## WVO4 (space group Pmn21)
r2SCAN+rVV10 results
remark: doubtful: it includes the strain energy of another functional's geometry
formation energy: -2.44 eV per atom

## MgCdS2 (space group Pmc21)
HISS results
calculated largest eigenvalue gap in the neighborhood of the Fermi level: 3.748 eV
calculated HOMO-LUMO energy gap ΔEHL: 3.748 eV